DFT results

Rb2UI2Br4 in C2/m by HSE06 => magnitude of the largest U magnetic moment within atomic spheres 1.94 μB
CaScMg4 in C2/m by r²SCAN => ε2^inter(3 eV) 8.5, ε2^inter(5 eV) 2.6
Nb2CrRh in P4/mmm by r²SCAN => 450 nm reflectance 55 %, 550 nm reflectance 61 %, 633 nm reflectance 65 %, 650 nm reflectance 64 %
SrInAl in Pnma by r²SCAN => DOS at the Fermi level 0.21 per eV per atom
K3LiIr2O9 in P6_3/mmc by r²SCAN => shortest Ir–O distance 1.81 Å, shortest Li–O distance 2.11 Å, shortest K–O distance 2.85 Å
CoAsTe in Pmn2_1 by r²SCAN => formation energy -0.21 eV atom⁻¹
Rb3WF8 in Cmc2_1 by r2SCAN+U shifted to the HSE06 gap => calculated absorption onset relative to the band gap 1.56 eV, threshold energy for direct absorption of 10 per micrometer 6.19 eV, direct-transition absorption coefficient α(589 nm) 0.28 per μm, limiting efficiency of a 0.5-micrometre-thick solar cell based on the direct absorption spectrum 0.6 %
TaO2Cl in Cmcm by r2SCAN+rVV10 => tantalum 5d occupation number per atom 2.3, Ta 5d-band center vs. VBM (occupied states) -3.98 eV, oxygen 2p occupation number per atom 4.8, O 2p-band center vs. VBM (occupied states) -3.11 eV, chlorine 3p occupation number per atom 5.4, Cl 3p-band center vs. VBM (occupied states) -1.38 eV
Cs2HgCl2F2 in I4/mmm by r2SCAN+rVV10 => fluorine 2p occupation number per atom 5.8, F 2p-band center vs. VBM (occupied states) -2.00 eV
Y8AsP3Se4 in R-3m by r²SCAN => ε2^inter(0.5 eV) 5.4, ε2^inter(0.75 eV) 1.9, ε2^inter(1 eV) 4.3, ε2^inter(1.25 eV) 5.4, ε2^inter(1.5 eV) 2.6, ε2^inter(2 eV) 1.3
PdAu2Ge4 in P2/m by r²SCAN => formation energy 0.01 eV atom⁻¹
Sr6IrIn2 in P21/c by r²SCAN => shortest Sr–Ir distance 2.88 Å, shortest Sr–In distance 3.43 Å
AlCrS3 in Pnma by r²SCAN => avg. spin mag. moment per Cr (own + induced) 3 μB
Sc3MnFe8 in R3m by r²SCAN => volume per atom 14.3 Å³ per atom
Ni4PdCu in C2/m by r²SCAN => average Bader volume per Ni atom 10.9 Å3, average Bader volume per Pd atom 14.7 Å3, average Bader volume per Cu atom 10.7 Å3
Nb3AuGa in P213 by r²SCAN => principal EFG component Vzz at the Nb site 4.95 ×10²¹ V/m², EFG asymmetry parameter η at the Nb site 0.88, absolute value of eQV_zz/h at the niobium nucleus 38.3 MHz, highest pure quadrupole resonance frequency of niobium 5.96 MHz, principal EFG component Vzz at the Ga site -3.80 ×10²¹ V/m², EFG asymmetry parameter η at the Ga site 0.00
Mg2IrPt in P4/mmm by r²SCAN => ρλ along the worst axis 13.8 ×10⁻¹⁶ Ω m²
Tm2CdGe2 in P4/mbm by r²SCAN (remark: metallic, and in good metals electrons carry most of the heat) => ratio of bulk to shear moduli (K/G) 1.56, speed of longitudinal sound waves 4.13 km/s, S-wave velocity VS 2.43 km/s, average elastic wave velocity vm 2.69 km/s, T_Debye 289 K, lower limit of lattice thermal conductivity 0.65 W/m·K
Na2Mo2O7 in Cmce by r²SCAN => molybdenum 4d occupation number per atom 3.4, Mo 4d-band center vs. VBM (occupied states) -3.48 eV, oxygen 2p occupation number per atom 4.8, O 2p-band center vs. VBM (occupied states) -1.75 eV
TlNp2F8 in C2/m by r²SCAN => Fermi-level DOS including spin-orbit effects 0.81 per eV per atom
NaSrInBr6 in P-31c by r2SCAN+rVV10 => principal EFG component Vzz at the Na site 0.04 ×10²¹ V/m², EFG asymmetry parameter η at the Na site 0.00, absolute value of eQV_zz/h at the sodium nucleus 0.101 MHz, highest pure quadrupole resonance frequency of sodium 0.051 MHz, principal EFG component Vzz at the Sr site 2.41 ×10²¹ V/m², EFG asymmetry parameter η at the Sr site 0.00
Ni4RuPt3 in C2/m by r²SCAN => local magnetic moment on Ru 1.59 μB
Ca5NbN5 in Cm by r²SCAN => calculated minimum direct energy gap 1.04 eV
MgPd5Au2 in I4/mmm by r²SCAN => principal EFG component Vzz at the Mg site -0.08 ×10²¹ V/m², EFG asymmetry parameter η at the Mg site 0.00, absolute value of eQV_zz/h at the magnesium nucleus 0.404 MHz, highest pure quadrupole resonance frequency of magnesium 0.121 MHz